Within r²SCAN+rVV10, Fm-3m SrF2(110) on Pm-3m CsCl(110) is found to have a work of separation of 0.740 J/m^2, a minimum interfacial distance of 2.91 angstrom and an interfacial dipole energy of -0.307 eV.

a cubic BaZrO3(110)/orthorhombic BaCeO3(001) junction was studied in r²SCAN+rVV10, where its work of separation equals 2.64 J/m^2, its minimum interfacial distance equals 2.09 angstrom and its interfacial dipole energy equals 0.355 eV.

a 4H SiC(11-20)/wurtzite-derived Zn2PN3(100) junction was studied in r²SCAN+rVV10, where its work of separation equals 3.68 J/m^2, its minimum interfacial distance equals 1.83 angstrom and its interfacial dipole energy equals 1.99 eV.

Within r²SCAN+rVV10, a cubic PbTe(111)/tetragonal TlInSe2(100) junction is found to have a work of separation of 0.208 J/m^2, a minimum interfacial distance of 3.26 angstrom and an interfacial dipole energy of -0.0565 eV.

Fm-3m Rh(100) on P63mc GaN(11-20) was studied in r²SCAN+rVV10 (remark: this method failed a lab check: work of separation), where its work of separation equals 2.92 J/m^2.

a cubic PbSe(100)/orthorhombic GeAsSe(001) junction was studied in r²SCAN+rVV10, where its work of separation equals 0.306 J/m^2, its minimum interfacial distance equals 3.38 angstrom and its interfacial dipole energy equals -0.0562 eV.

Within r²SCAN+rVV10, a tetragonal TaP(103)/cubic In2O3(110) junction (remark: this method failed a lab check: work of separation) is found to have a work of separation of 1.49 J/m^2.

Ir(111) on top of KBr(110) was studied in r²SCAN+rVV10 (remark: this method failed a lab check: a work of adhesion's change between two substrates), where its work of separation equals 0.580 J/m^2, its effective work of adhesion min(W_sep, 2γ_metal) equals 0.577 J/m^2 and its angle of contact equals 143 °.

Within r²SCAN+rVV10, an orthorhombic SrSn(010)/cubic Nb3Ge(110) junction is found to have a work of separation of 1.70 J/m^2, a minimum interfacial distance of 2.89 angstrom and a Φ(SrSn) − Φ(Nb3Ge) of -1.67 eV.

Pnma TiB(001) on Fd-3m Si(100) was studied in r²SCAN+rVV10 (remark: this method failed a lab check: work of separation), where its work of separation equals 3.27 J/m^2.

a zircon-type CaCrO4(100)/monoclinic As2Te3(001) junction was studied in r²SCAN+rVV10, where its work of separation equals 0.265 J/m^2, its minimum interfacial distance equals 2.83 angstrom and its interfacial dipole energy equals 0.535 eV.

a cubic TiIr3(110)/cubic CdF2(110) junction, fit 2 was studied in r²SCAN+rVV10 (remark: this method failed a lab check: work of separation), where its work of separation equals 1.80 J/m^2.

an A15 W(100)/cotunnite-type BaH2(100) junction was studied in r²SCAN+rVV10 (remark: this method failed a lab check: work of separation), where its work of separation equals 2.22 J/m^2.

Ir(001) on CuAlO2(01−12) (delafossite structure) was studied in r²SCAN+rVV10 (remark: this method failed a lab check: a work of adhesion's change between two substrates), where its work of separation equals 1.77 J/m^2, its effective work of adhesion min(W_sep, 2γ_metal) equals 1.77 J/m^2 and its angle of contact equals 120 °.

Within r²SCAN+rVV10, P-4m2 AlGaAs2(100) [zincblende (110)] on I-42d CdSiAs2(110) is found to have a work of separation of 1.70 J/m^2, a minimum interfacial distance of 2.40 angstrom and an interfacial dipole energy of 0.0279 eV.

Pm-3n W(100) on Pm-3m Ni3Ge(100) was studied in r²SCAN+rVV10, where its work of separation equals 6.50 J/m^2, its minimum interfacial distance equals 2.40 angstrom and its Φ(W) − Φ(Ni3Ge) equals 0.124 eV.

a hexagonal WSe2(0001)/trigonal Tm2O2S(0001) junction was studied in r²SCAN+rVV10, where its work of separation equals 0.364 J/m^2, its minimum interfacial distance equals 3.28 angstrom and its interfacial dipole energy equals -0.104 eV.

a tetragonal Pt2Si(100)/orthorhombic CaZrO3(010) junction, fit 4 was studied in r²SCAN+rVV10 (remark: this method failed a lab check: work of separation), where its work of separation equals 1.41 J/m^2.

Within r²SCAN+rVV10, a face-centered cubic Rh(111)/hexagonal SrPd5(0001) junction is found to have a work of separation of 3.88 J/m^2, a minimum interfacial distance of 2.68 angstrom and a Φ(Rh) − Φ(SrPd5) of 0.115 eV.

Within r²SCAN+rVV10, a tetragonal LaOCl(001)/InSe(0001) [P6_3/mmc] junction is found to have a work of separation of 0.188 J/m^2, a minimum interfacial distance of 3.45 angstrom and an interfacial dipole energy of 0.0702 eV.

Within r²SCAN+rVV10, P-3m1 MgCl2(0001) on Fm-3m PbSe(100) is found to have a work of separation of 0.242 J/m^2, a minimum interfacial distance of 3.73 angstrom and an interfacial dipole energy of -0.162 eV.

an ε-GaSe(0001)/orthorhombic Bi2O2S(110) junction was studied in r²SCAN+rVV10, where its work of separation equals 0.272 J/m^2, its minimum interfacial distance equals 3.46 angstrom and its interfacial dipole energy equals -0.0287 eV.

Within r²SCAN+rVV10, Pm-3m ZrRh3(111) on P63mc AlN(11-20) (remark: this method failed a lab check: work of separation) is found to have a work of separation of 2.72 J/m^2.

Within r²SCAN+rVV10, a TiO2(101) [P4_2/mnm]/high-temperature BaSiO3(001) junction is found to have a work of separation of 1.21 J/m^2, a minimum interfacial distance of 2.03 angstrom and an interfacial dipole energy of 2.72 eV.

Within r²SCAN+rVV10, a cubic Mg2Ge(111)/cubic Ge(111) junction is found to have a work of separation of 1.18 J/m^2, a minimum interfacial distance of 2.64 angstrom and an interfacial dipole energy of -1.75 eV.

Within r²SCAN+rVV10, a cubic ZnTe(110)/orthorhombic MgTe2O5(110) junction, fit 2 is found to have a work of separation of 0.468 J/m^2, a minimum interfacial distance of 2.09 angstrom and an interfacial dipole energy of 0.497 eV.

a cubic VN(100)/tetragonal BaNb4O6(001) junction was studied in r²SCAN+rVV10, where its work of separation equals 2.36 J/m^2, its minimum interfacial distance equals 2.13 angstrom and its Φ(VN) − Φ(BaNb4O6) equals 0.565 eV.

Fm-3m RbF(100) on P21/c Ca3WO6(10-1), fit 2 was studied in r²SCAN+rVV10, where its work of separation equals 0.649 J/m^2, its minimum interfacial distance equals 2.28 angstrom and its interfacial dipole energy equals -2.71 eV.

Within r²SCAN+rVV10, a tetragonal AgInS2(110)/cubic IrP3(110) junction is found to have a work of separation of 1.46 J/m^2, a minimum interfacial distance of 2.34 angstrom and an interfacial dipole energy of 0.932 eV.

Fm-3m LiI(110) on P63/mmc BaAgSb(11-20), fit 3 was studied in r²SCAN+rVV10, where its work of separation equals 0.484 J/m^2, its minimum interfacial distance equals 2.73 angstrom and its interfacial dipole energy equals -0.0324 eV.

Within r²SCAN+rVV10, Na(110) on top of TiAl-terminated Ti3AlC(001) is found to have a work of separation of 1.06 J/m^2, an effective work of adhesion min(W_sep, 2γ_metal) of 0.526 J/m^2, an angle of contact of 0 ° and a metal–substrate distance of 2.79 angstrom.

a rhombohedral Ti8C5(0001)/rhombohedral B6P(0001) junction was studied in r²SCAN+rVV10 (remark: this method failed a lab check: work of separation), where its work of separation equals 5.83 J/m^2.